The (110) surface of Mn3Co5Ni2 [P4/mmm] (3.4 Å film) was studied in DFT (PBEsol) (remark: not the ground state), where its work function equals 4.6 eV.
Within SevenNet-0 (machine-learned potential), ScSeS (010) [P-1] (film 9.6 angstroms in thickness) is found to have an E_surf of 0.3 J m⁻².
Within rev-vdW-DF2, a sheet of PtTa2S6 [C2/m] (1 layer) is found to have an electronic DOS in a window of about ±0.2 eV centered on the Fermi energy of 0.136 states/eV per atom.
A substitutional platinum impurity at the palladium site (PtPd) (site 1 of 5) in MgPd14Sb [P4/mmm] (1 out of 28) was studied in DFT (PBEsol), where its electronic DOS in a window of about ±0.4 eV centered on the Fermi energy equals 1.170 states/eV per atom.
A neutral Se-on-Te antisite in Sn2Se3Te [Pm] (24-atom cell, from the pure elements) was studied in rVV10 (remark: doubtful: it relaxed to a cell whose proportions differ from the given one's by over 8%), where its E_f equals -0.4 eV.
MgScMoO4 [Imma] was studied in mTASK, where its electronic DOS in a window of about ±0.4 eV centered on the Fermi energy equals 0.346 states/eV per atom.
Within DFT (PBEsol), Mo substituting for Cr in CrRhAs [P31m] (1 in 9) (remark: not the ground state) is found to have a ΔE_sub of -0.3 eV.
NbPd8 (100) [I4/mmm] (film 16.5 angstroms in thickness) was studied in TM, where its work function equals 4.8 eV.